Calculated properties

[r2SCAN, of the electrons alone, at long wavelengths] CdGaSSb (space group R3m, #160): optical anisotropy Δn = 0.240, refraction index = 3.030
[r2SCAN, of the electrons alone] Ga2S3 (gallium(III) sulfide) (space group R-3m, #166): optical anisotropy Δn = 0.366, refraction index = 2.894; vs expt.: Ga2S3 (β, monoclinic, Cc): size of the birefringence = 0.0239 (single crystal)
[r2SCAN, of the electrons alone, at long wavelengths] NaCaAs (sodium calcium arsenide) (space group Pnma, #62): optical anisotropy Δn = 0.027, refraction index = 2.747
[r2SCAN, of the electrons alone] Ge2PdSe4 (space group P2/m, #10): optical anisotropy Δn = 0.649, refraction index = 2.982
[r2SCAN, of the electrons alone, at long wavelengths] Hg2SnBr6 (mercury tin bromide) (space group C2/m, #12): optical anisotropy Δn = 0.133, refraction index = 2.328
[r2SCAN, of the electrons alone, at long wavelengths] BiSbSe2S (space group R3m): optical anisotropy Δn = 0.980, refraction index = 4.092
[r2SCAN, of the electrons alone, at long wavelengths] NaSnBr3 (sodium tin bromide) (space group R3c, #161): optical anisotropy Δn = 0.000, refraction index = 2.032
[r2SCAN, of the electrons alone, at long wavelengths] Na2AgBiBr6 (sodium silver bismuth bromide) (space group R3, #146): optical anisotropy Δn = 0.040, refraction index = 2.053
[r2SCAN, of the electrons alone, at long wavelengths] LiBaF3 (lithium barium fluoride) (space group Pm-3m, #221): optical anisotropy Δn = 0.000, refraction index = 1.587; vs expt.: refractive index = 1.544 (at 632.8 nm)
[r2SCAN, of the electrons alone] SbSI (antimony sulfoiodide) (space group P3m1, #156): optical anisotropy Δn = 0.977, refraction index = 3.173; vs expt.: SbSI (phase not stated): refractive index = 3.8 (single crystal, greatest principal value, typical value)
[r2SCAN, of the electrons alone] Tl2BaI4 (thallium barium iodide) (space group I4/mmm, #139): optical anisotropy Δn = 0.007, refraction index = 2.313
[r2SCAN, of the electrons alone, at long wavelengths] GeTe5Zn (space group I-4, #82): optical anisotropy Δn = 0.659, refraction index = 3.820
[r2SCAN, of the electrons alone] AuHS (space group C2/m): optical anisotropy Δn = 0.435, refraction index = 2.334
[r2SCAN, of the electrons alone, at long wavelengths] Ba2MgCl6 (barium magnesium chloride) (space group P-62m, #189): optical anisotropy Δn = 0.028, refraction index = 1.817; vs expt.: Ba2MgCl6 (phase not stated): refractive index = 1.726 (at 589 nm, greatest principal value)
[r2SCAN, of the electrons alone, at long wavelengths] K3Be2F7 (potassium beryllium fluoride) (space group C2221, #20): optical anisotropy Δn = 0.006, refraction index = 1.359
[r2SCAN, of the electrons alone, at long wavelengths] CsCl-type TlI (space group Pm-3m): optical anisotropy Δn = 0.000, refraction index = 2.542; vs expt.: refractive index = 2.78 (CsCl type, at 589 nm, approximate)
[r2SCAN, of the electrons alone, at long wavelengths] Cd3Cl2O8Te3 (space group P21212, #18): optical anisotropy Δn = 0.201, refraction index = 2.112
[r2SCAN, of the electrons alone, at long wavelengths] KInTe2 (space group I4/mcm): optical anisotropy Δn = 0.459, refraction index = 2.621
[r2SCAN, of the electrons alone, at long wavelengths] Mo2O6·H2O (space group P21, #4): optical anisotropy Δn = 0.262, refraction index = 2.018
[r2SCAN, of the electrons alone, at long wavelengths] elpasolite Cs2LiLaCl6 (space group Fm-3m): optical anisotropy Δn = 0.000, refraction index = 1.683
[r2SCAN, of the electrons alone, at long wavelengths] CsNbB2O6 (space group Pmn21): optical anisotropy Δn = 0.054, refraction index = 1.814
[r2SCAN, of the electrons alone, at long wavelengths] NaInTe2 (space group I4/mcm): optical anisotropy Δn = 0.489, refraction index = 2.860
[r2SCAN, of the electrons alone, at long wavelengths] K2Na2S3Se3 (space group P1, #1): optical anisotropy Δn = 0.690, refraction index = 2.239
[r2SCAN, of the electrons alone, at long wavelengths] PbC4O4 (lead squarate) (space group C2/m, #12): optical anisotropy Δn = 0.584, refraction index = 2.066
[HSE06, of the electrons alone, at long wavelengths] CsNbW2O9 (cesium niobium tungsten oxide) (space group Cmm2, #35): optical anisotropy Δn = 0.220, refraction index = 2.119
[r2SCAN, of the electrons alone, at long wavelengths] Zn2P2S6 (space group C2/m): optical anisotropy Δn = 0.554, refraction index = 2.460
[r2SCAN, of the electrons alone, at long wavelengths] Na3YCl6 (sodium yttrium chloride) (space group R-3, #148): optical anisotropy Δn = 0.035, refraction index = 1.600
[r2SCAN, of the electrons alone, at long wavelengths] KSnCl3 (space group R3c): optical anisotropy Δn = 0.074, refraction index = 1.821
[r2SCAN, of the electrons alone, at long wavelengths] CsZnScS3 (cesium zinc scandium sulfide) (space group Cmcm, #63): optical anisotropy Δn = 0.335, refraction index = 2.235
[r2SCAN, of the electrons alone, at long wavelengths] Pb2SnF6 (lead tin fluoride) (space group Pmc21, #26): optical anisotropy Δn = 0.065, refraction index = 1.872
[r2SCAN, of the electrons alone] Ba2Na2O2S4U (space group P-1, #2): optical anisotropy Δn = 0.306, refraction index = 2.185
[HSE06, of the electrons alone, at long wavelengths] CCa2F2N2 (space group P-3m1, #164): optical anisotropy Δn = 0.190, refraction index = 1.593